First-principles data

Zn₄S₃Se in P3m1 ((0001) biaxial strain, ε = +1%) was studied in Stillinger-Weber (force field), where its ΔE vs. the undeformed cell equals 1.582 meV per atom and its average in-plane stress (σxx + σyy)/2 (tensile > 0) equals 1.239 GPa.
SnSi₂Ge₃ in Imm2 (+1% axial strain in the [001] direction) was studied in r²SCAN, where its ΔE vs. the undeformed cell equals 0.683 meV per atom and its uniaxial stress σ (positive in tension) equals 1.023 GPa.
Within rev-vdW-DF2, an atomically thin sheet of TlI (thallous iodide) (strained +6% along both in-plane axes) is found to have a ΔE vs. the undeformed cell of 31.95 meV per atom and a mean in-plane stress (σxx + σyy)/2 (negative in compression) of 1.181 N/m.
Within r²SCAN, rutile germanium oxide ((001) biaxial strain, ε = +0.8%) is found to have a ΔE vs. the undeformed cell of 1.445 meV per atom and an average in-plane stress (σxx + σyy)/2 (tensile > 0) of 3.066 GPa.